DFT results

tetragonal Y₂SrSi₂ in P4mm, under uniaxial strain of -2% in the [001] direction; B3LYP (remark: doubtful: the step to a band edge, which was taken from another method's bands, may not hold here); calculated band gap 0.94 eV